Simulation summary

r²SCAN, from the optical spectrum predicts that Zn₃Ta [Pm-3m] has a plasma frequency of the conduction electrons of 4.84 eV.

r²SCAN, from the optical spectrum predicts that AcTeSe [P4/nmm] (wavelength: 1064, thickness: 10) has a plasma frequency of the conduction electrons of 5.00 eV.

Boltzmann equation in PET-MAD, on a structure that the potential relaxed and DFT didn't predicts that Cu₂TaRb₅P₄ [P-1] (temperature: 300) has a direction-averaged lattice thermal conductivity at 300 K from the phonon BTE with a machine-learning interatomic potential of 0.47 W m⁻¹ K⁻¹, a largest eigenvalue of the κl tensor at 300 K (MLIP + BTE) of 0.61 W m⁻¹ K⁻¹, a lattice thermal conductivity along the least conductive direction at 300 K (BTE, machine-learned potential) of 0.34 W m⁻¹ K⁻¹, a κL anisotropy (max/min) at 300 K from the phonon BTE with an ML potential of 1.81, an orientation-averaged phonon thermal conductivity at 300 K excluding phonon-isotope scattering (BTE with MLIP force constants) of 0.48 W m⁻¹ K⁻¹ and an average phonon linewidth as a percentage of frequency at 300 K from a BTE calculation with a machine learning potential (MLP) of 4.0 %.

DD-r²SCANH with spin-orbit coupling predicts that Zn₂Sb₃Br [C2/c] has a DD-r²SCANH Eg(min. direct) − Eg(fundamental) of 0.25 eV.

r²SCAN+rVV10 gives BeK₂GeS₄ [I-42m] a formation energy of -1.09 eV per atom.

r²SCAN with independent particles and HSE06's gap, at long wavelengths gives NASICON-type NaTi₂As₃O₁₂ a long-wavelength birefringence in the independent-particle approximation of 0.000 and a n(0) (IPA) of 1.83.

r²SCAN, from the optical spectrum gives AlZr₃C [Cmcm] a plasma frequency of the conduction electrons of 3.73 eV.

r2SCAN meta-GGA gives PaBiO₄ [R-3m] a high-frequency dielectric constant of 6.19, a wavenumber of the softest optical phonon of 51 cm-1 and a highest zone-centre vibrational frequency including the LO shift of 592 cm-1.

r2SCAN meta-GGA predicts that NaBiCl₄ (sodium tetrachlorobismuthate) [P-1] has a formation energy of -1.47 eV per atom.

r2SCAN meta-GGA predicts that CaCr2B6 [Immm] has a CIELAB chroma of 4, a CIE L* of 73, a color coordinate a* of 3, a color coordinate b* of 2, a minimum plasma energy over polarizations of 2.52 eV and a fraction of incident solar radiation absorbed by a flat surface of 46 %.

phonons alone in r²SCAN, at 300 K predicts that β-zirconium monosilicide has an electron λ_mfp (300 K, r2SCAN) of 18.6 nm.

a symmetry test for polarity (on r²SCAN+rVV10's structure) gives Cs2HAsO4·2H2O [P21/c] an ideal switching field of 0.0 MV/cm.